monoclinic Ru3Ga in C2/m, monoclinic, (001) surface, sites: 2 | RPA, on RPBE's structures | E_ads^RPA(CO) -0.81 eV
tetragonal AgCu2TaSe4 in P-42m, tetragonal, (110) surface, sites: 1 | the study of adsorption in the RPA (on RPBE's orbitals and r2SCAN's structures) | E_ads^RPA(CO) -1.21 eV
TiTaReAg in P4/nmm, (001) surface, sites: 2 | RPA, on RPBE's structures | E_ads^RPA(CO) -0.42 eV
tetragonal NiPdAl2 in P4/mmm, tetragonal, (102) surface, sites: 2 | RPA, on RPBE's structures | E_ads^RPA(CO) -0.75 eV
monoclinic ZrTaGa4 in C2/m, monoclinic, (11-1) surface, sites: 2 | RPA, on RPBE's structures | E_ads^RPA(CO) -1.41 eV
rhombohedral Sr2IrZn in R3m, rhombohedral, (0001) surface | RPA, on RPBE's structures | E_ads^RPA(CO) -0.79 eV
monoclinic TaNiPd4Au4 in C2/m, monoclinic, (100) surface | RPA, on RPBE's structures | E_ads^RPA(CO) -0.38 eV
Chevrel-phase Mo3Te4, (10-11) surface, sites: 2 | RPA, on RPBE's structures | E_ads^RPA(CO) -1.28 eV
PaPd6Pb in P4/mmm, (001) surface | RPA, on RPBE's structures | E_ads^RPA(CO) -1.24 eV
Mg3Rh3Bi in R-3m, (11-20) surface | RPA, on RPBE's structures | E_ads^RPA(CO) -1.66 eV
monoclinic PtRuTe4 in P21/c, monoclinic, (010) surface, sites: 2 | RPA, on RPBE's structures | E_ads^RPA(CO) -1.53 eV
rhombohedral RuPt3 in R-3m, rhombohedral, (0001) surface, sites: 2 | RPA, on RPBE's structures | E_ads^RPA(CO) -0.96 eV
orthorhombic TiRh3Al2 in Cmme, orthorhombic, (001) surface, sites: 2 | RPA, on RPBE's structures | E_ads^RPA(CO) -0.91 eV
orthorhombic CuSe2 (copper diselenide) in Pnnm, orthorhombic, (101) surface, sites: 1 | RPA, on RPBE's structures | E_ads^RPA(CO) -0.18 eV
Ni3GeSi5 in P-3m1, (0001) surface | RPA, on RPBE's structures | E_ads^RPA(CO) 0.18 eV
monoclinic Ba2PdGeSi2 in P21, monoclinic, (100) surface | RPA, on RPBE's structures | E_ads^RPA(CO) -0.18 eV
Mg4NbRh4Ga in Amm2, (001) surface | RPA, on RPBE's structures | E_ads^RPA(CO) -0.39 eV
Ho2Ni2Cu in Immm, (001) surface | RPA, on RPBE's structures | E_ads^RPA(CO) -1.59 eV
orthorhombic CaAg in Cmcm, orthorhombic, (010) surface, sites: 2 | RPA, on RPBE's structures | E_ads^RPA(CO) -0.21 eV
Nb5Si3 in I4/mcm, (110) surface | RPA, on RPBE's structures | E_ads^RPA(CO) -2.61 eV
monoclinic Zr2Tc2C3 in C2/m, monoclinic, (31-1) surface, sites: 2 | RPA, on RPBE's structures | E_ads^RPA(CO) -1.11 eV
Mo3Ge2N2 in P-6m2, (0001) surface, sites: 1 | the study of adsorption in the RPA (on RPBE's orbitals and r2SCAN's structures) | E_ads^RPA(CO) 0.39 eV
Pt2Cu3 in R-3m, (0001) surface | RPA, on RPBE's structures | E_ads^RPA(CO) -0.74 eV
tetragonal Ti2RuCu in P4/mmm, tetragonal, (100) surface, sites: 2 | RPA, on RPBE's structures | E_ads^RPA(CO) -1.90 eV